Computed values

[G0W0 from r²SCAN] LiPrPtSn (F-43m), start: r²SCAN (remark: 4f levels left out): minimum direct band gap Eg (G0W0 on r2SCAN) = 1.51 eV, difference between the direct and fundamental band gaps (G0W0 from r2SCAN) = 0.64 eV
[G0W0 from r²SCAN] triclinic BNa₃O₃ (P1̄, no. 2), start: r²SCAN: minimum direct band gap Eg (G0W0 on r2SCAN) = 6.59 eV, difference between the direct and fundamental band gaps (G0W0 from r2SCAN) = 0.07 eV